Relaxed structures from a DFT study of W on B's site in Al7BN8 (Cm)

They can include metastable forms and reference structures, such as a clean host or a free molecule. Learned potentials proposed many of the starting structures, and made any amorphous part.

A periodic cell (Al42B5N48W, charge -5), relaxed in DD-RSH-CAM:
96
Lattice="9.7657 0 0.0055 4.8829 -9.1373 0.0027 -0.0177 0 -10.5579" pbc="T T T"
N 8.003 -9.125 -10.495
Al 14.569 -9.127 -10.508
Al 5.009 -6.087 -10.546
N 7.988 -3.013 -10.505
Al 9.852 -3.04 -10.524
Al 5.028 -0.016 -10.544
Al 7.375 -7.562 -9.701
N 10.447 -7.607 -9.691
Al 2.505 -4.644 -9.688
N 5.545 -1.556 -9.675
Al 2.474 -1.545 -9.686
Al 12.344 -7.745 -9.621
N 5.511 -7.607 -9.635
N 10.379 -4.592 -9.638
N 5.492 -4.545 -9.615
Al 7.379 -4.507 -9.619
N 10.376 -1.516 -9.638
Al 7.446 -1.404 -9.566
N 8.09 -7.355 -8.017
N 3.205 -1.763 -8.001
Al 4.851 -7.648 -7.864
Al 9.952 -7.538 -7.905
Al 9.818 -4.534 -7.855
Al 5.066 -1.6 -7.89
Al 9.727 -1.472 -7.865
N 3.024 -4.688 -7.834
Al 4.925 -4.614 -7.838
N 7.911 -4.441 -7.769
N 12.724 -7.282 -7.746
N 7.841 -1.859 -7.682
Al 12.332 -9.125 -7.177
W 7.883 -9.126 -6.964
N 10.398 -9.135 -7.049
N 5.514 -6.12 -6.968
Al 7.348 -6.035 -6.97
N 10.578 -6.017 -7.005
B 12.237 -6.027 -7.013
Al 2.479 -3.118 -6.988
N 5.709 -3.12 -6.976
B 7.349 -3.115 -6.969
N 10.409 -3.016 -7.001
N 0.673 0.001 -6.984
N 12.724 -6.032 -5.503
N 7.888 -3.095 -5.361
Al 4.976 -9.133 -5.254
N 12.857 -9.122 -5.314
Al 9.889 -6.094 -5.263
Al 4.987 -3.043 -5.252
Al 9.774 -3.048 -5.27
Al 9.793 -9.13 -5.237
Al 4.829 -6.087 -5.211
N 7.993 -6.111 -5.225
N 3.099 -3.043 -5.229
N 3.074 -0.003 -4.869
N 10.42 -7.605 -4.368
Al 12.306 -7.583 -4.375
N 5.514 -4.567 -4.358
N 10.388 -4.548 -4.352
N 5.519 -1.524 -4.36
Al 7.385 -1.497 -4.417
N 5.486 -7.602 -4.342
Al 2.539 -4.61 -4.287
Al 7.377 -4.598 -4.323
N 10.344 -1.552 -4.322
Al 7.344 -7.549 -4.216
Al 2.452 -1.597 -4.227
Al 9.894 -7.61 -2.587
Al 4.815 -7.5 -2.593
Al 4.826 -4.694 -2.604
Al 9.893 -4.558 -2.564
Al 4.929 -1.582 -2.587
N 7.893 -1.494 -2.584
N 12.702 -7.968 -2.535
N 7.971 -4.692 -2.499
Al 9.787 -1.463 -2.546
N 7.968 -7.425 -2.431
N 2.94 -4.217 -2.433
N 3.009 -1.621 -2.425
Al 12.391 -6.117 -1.876
N 5.637 -0.057 -1.769
B 7.326 -0.076 -1.802
N 5.515 -9.068 -1.709
Al 7.36 -9.082 -1.675
N 5.821 -6.079 -1.683
B 7.406 -6.064 -1.673
N 10.497 -6.087 -1.744
N 5.52 -3.115 -1.739
Al 7.365 -3.071 -1.69
B 2.455 -2.985 -1.681
N 10.54 -2.989 -1.702
N 7.839 -0.065 -0.347
N 7.943 -6.033 -0.134
N 2.992 -3.053 -0.125
Al 9.85 -6.104 -0.022
N 12.929 -6.142 -0.029
Al 4.904 -3.048 -0.009

A periodic cell (Al42B5N48W, charge -5, net moment 2 μB), relaxed in DD-RSH-CAM with forces of up to 0.18 eV/Å left:
96
Lattice="9.7657 0 0.0055 4.8829 -9.1373 0.0027 -0.0177 0 -10.5579" pbc="T T T"
Al 4.822 -3.037 -10.552
N 7.995 -3.078 -10.512
Al 9.88 -3.043 -10.525
Al 4.978 -0.013 -10.536
N 5.45 -7.62 -9.659
N 10.442 -7.596 -9.722
Al 12.291 -7.588 -9.736
Al 2.475 -4.581 -9.7
N 5.536 -1.559 -9.674
Al 7.382 -7.797 -9.581
Al 7.362 -4.582 -9.63
N 10.343 -4.608 -9.641
N 5.474 -4.538 -9.625
Al 7.386 -1.574 -9.635
N 10.33 -1.506 -9.631
Al 2.509 -1.315 -9.529
Al 9.883 -7.557 -7.961
N 8.124 -7.067 -8.049
Al 4.916 -7.605 -7.868
N 12.749 -7.525 -7.879
N 3.01 -4.811 -7.863
Al 4.91 -4.573 -7.853
Al 9.791 -4.582 -7.861
N 3.202 -1.978 -7.916
Al 4.976 -1.564 -7.911
N 7.885 -4.31 -7.765
N 7.86 -1.639 -7.77
Al 9.801 -1.537 -7.848
W 7.729 -9.066 -7.264
B 12.227 -6.116 -7.081
N 10.317 -9.124 -6.968
N 5.51 -6.074 -6.978
N 10.606 -6.082 -7.041
N 5.729 -3.05 -6.993
N 10.4 -3.077 -6.988
B 7.331 -3.02 -7.008
N 0.551 -0.002 -7.016
Al 12.237 -9.107 -6.949
Al 7.345 -5.934 -6.94
Al 2.474 -3.256 -6.931
N 12.727 -6.12 -5.613
N 7.888 -3.023 -5.37
Al 9.925 -6.099 -5.273
Al 9.778 -3.064 -5.26
Al 4.997 -3.05 -5.254
Al 0.092 0.001 -5.253
Al 9.781 -9.128 -5.164
N 12.844 -9.094 -5.195
Al 4.813 -6.095 -5.236
N 8.028 -6.05 -5.231
N 3.121 -3.145 -5.197
N 3.108 -0.031 -4.841
N 5.492 -7.601 -4.361
N 5.519 -4.579 -4.362
Al 7.373 -7.552 -4.323
N 10.429 -7.6 -4.333
Al 12.329 -7.493 -4.263
Al 2.568 -4.721 -4.251
Al 7.388 -4.571 -4.334
N 10.406 -4.56 -4.349
Al 2.486 -1.635 -4.285
N 10.355 -1.56 -4.34
N 5.526 -1.538 -4.331
Al 7.386 -1.48 -4.334
Al 4.863 -7.568 -2.599
Al 9.856 -7.601 -2.569
Al 4.864 -4.613 -2.598
Al 9.872 -4.567 -2.57
Al 4.925 -1.567 -2.562
Al 9.82 -1.504 -2.559
N 7.925 -7.392 -2.508
N 7.949 -4.664 -2.521
N 3.013 -1.675 -2.474
N 7.916 -1.47 -2.495
N 12.756 -7.958 -2.399
N 2.984 -4.245 -2.389
Al 12.339 -6.089 -1.883
N 5.531 -9.104 -1.752
Al 7.373 -9.099 -1.814
N 5.732 -6.083 -1.73
B 7.368 -6.106 -1.691
N 10.457 -6.085 -1.727
N 5.526 -3.089 -1.712
Al 7.367 -3.086 -1.68
B 2.488 -2.982 -1.655
N 10.547 -3.013 -1.71
B 7.341 -0.07 -1.7
N 5.696 -0.048 -1.733
N 8.058 -9.125 -0.173
N 7.86 -6.088 -0.171
N 12.915 -6.072 -0.056
N 2.952 -2.984 -0.094
N 7.892 -0.06 -0.104
Al 5.023 -6.082 0.003
Al 9.753 -6.111 -0.024
Al 0.02 -0.001 -0.013

A periodic cell (Al42B5N48W, charge -4, net moment 1 μB), relaxed in DD-RSH-CAM with forces of up to 0.14 eV/Å left:
96
Lattice="9.7657 0 0.0055 4.8829 -9.1373 0.0027 -0.0177 0 -10.5579" pbc="T T T"
N 7.994 -3.065 -10.518
Al 9.869 -3.042 -10.528
Al 4.986 -0.013 -10.52
Al 7.362 -7.611 -9.678
N 10.426 -7.596 -9.699
Al 12.282 -7.589 -9.719
Al 2.484 -4.6 -9.703
N 5.533 -1.556 -9.665
N 5.473 -7.618 -9.648
Al 7.367 -4.553 -9.626
N 10.358 -4.596 -9.643
N 5.483 -4.543 -9.626
Al 7.386 -1.566 -9.626
Al 2.479 -1.486 -9.631
N 10.348 -1.502 -9.623
N 8.069 -7.174 -8.069
N 3.192 -1.926 -8.01
Al 4.928 -7.603 -7.851
Al 9.863 -7.562 -7.924
N 12.77 -7.513 -7.874
N 3.02 -4.789 -7.867
Al 4.923 -4.578 -7.851
Al 9.815 -4.569 -7.86
Al 4.987 -1.574 -7.891
N 7.907 -4.328 -7.775
N 7.885 -1.643 -7.772
Al 9.817 -1.523 -7.83
W 7.85 -9.112 -7.09
B 12.233 -6.109 -7.08
N 5.49 -9.131 -6.999
N 10.368 -9.133 -6.985
Al 12.249 -9.106 -6.952
N 5.523 -6.076 -6.973
N 10.6 -6.079 -7.041
Al 7.355 -5.946 -6.972
Al 2.491 -3.217 -6.968
N 5.736 -3.059 -6.992
N 10.417 -3.064 -6.988
B 7.346 -3.021 -6.998
N 12.73 -6.109 -5.611
N 7.893 -3.027 -5.381
Al 9.921 -6.11 -5.273
Al 9.786 -3.059 -5.261
Al 5 -3.039 -5.255
Al 4.982 -9.133 -5.245
Al 9.792 -9.128 -5.185
N 12.856 -9.091 -5.197
Al 4.821 -6.093 -5.231
N 8.016 -6.084 -5.246
N 3.117 -3.109 -5.22
N 3.081 -0.015 -4.907
N 5.522 -4.572 -4.365
Al 7.39 -4.58 -4.353
N 10.401 -4.562 -4.358
N 5.499 -7.599 -4.347
Al 7.37 -7.551 -4.266
N 10.431 -7.607 -4.331
Al 12.332 -7.499 -4.267
Al 2.563 -4.703 -4.278
Al 2.484 -1.62 -4.261
N 10.36 -1.558 -4.33
N 5.529 -1.529 -4.329
Al 7.391 -1.476 -4.338
Al 4.859 -7.566 -2.591
Al 9.882 -7.603 -2.565
Al 4.864 -4.615 -2.605
Al 9.882 -4.57 -2.578
Al 4.941 -1.565 -2.561
Al 9.82 -1.496 -2.553
N 7.947 -7.418 -2.465
N 7.952 -4.683 -2.527
N 3.028 -1.637 -2.452
N 7.916 -1.466 -2.493
N 12.751 -7.966 -2.395
N 2.98 -4.231 -2.42
Al 12.349 -6.089 -1.9
N 5.54 -9.102 -1.727
Al 7.382 -9.097 -1.727
N 5.746 -6.082 -1.724
B 7.375 -6.076 -1.703
N 10.47 -6.082 -1.725
N 5.533 -3.092 -1.715
Al 7.372 -3.088 -1.691
B 2.48 -2.989 -1.674
N 10.552 -3.011 -1.709
B 7.34 -0.072 -1.688
N 5.683 -0.048 -1.715
N 7.881 -6.055 -0.175
N 12.912 -6.083 -0.063
N 2.967 -3.018 -0.128
N 7.894 -0.054 -0.092
Al 4.899 -9.133 0.002
N 8.017 -9.123 -0.006
Al 5.013 -6.08 0.001
Al 9.784 -6.099 -0.021
Al 4.865 -3.043 0.003
